Zr substituting for Hf in HfIrCuAl (space group F-43m) (1 in 8) was studied in BLYP (remark: doubtful: it includes the strain energy of another functional's geometry), where its substitutional energy equals 0.04 eV. Within r2SCAN, a (111)-oriented cubic Cs2TaI6 surface (space group #225) (19.7 Å thick) is found to have a γ_surf of 0.07 J m⁻². Within vdW-DF2, tetragonal Mg2MnCoNi4N2 (space group #139) (remark: not the ground state) is found to have a N(E) within ~0.4 eV of E_F of 0.782 states/eV per atom, a degree of spin polarisation around E_F of -14.06 %, a largest on-site spin moment of 2.678 μB and an alloy formation enthalpy from the P4/mmm parent compounds MgCoNi2N and MgMnNi2N of -0.177 meV/atom. H substituting for O (4-fold site) in HfO2 (space group Pca21) (1 in 16) was studied in r2SCAN, where its calculated maximum bandgap in the neighbourhood of the Fermi energy equals 3.428 eV and its calculated HOMO-LUMO gap equals 0.542 eV. In the lab, undoped HfO2 (monoclinic, P21/c) shows a band gap of 5.7 eV. The (100) surface of Pd8Au2Te (space group C2/m) (20.6 Å film) was studied in r2SCAN, where its N(E) within ~0.2 eV of E_F equals 0.693 states/eV per atom. Bromine substituting for oxygen (Br_O) (site 5 of 5) in monoclinic BaIrO3 (space group #15) (1 out of 18) was studied in PBEsol, where its substitutional energy equals 2.83 eV. A neutral terbium vacancy (V_Tb) in cubic TbRh3B (space group #221) (35-atom supercell, elemental reference states) was studied in SOGGA (remark: doubtful: it includes the strain energy of another functional's geometry), where its formation energy E_f equals 6.41 eV. Within PBEsol, a (100)-oriented tetragonal CaScPt2Al surface (space group #119) (10.4 Å thick) is found to have a γ_surf of 1.24 J m⁻².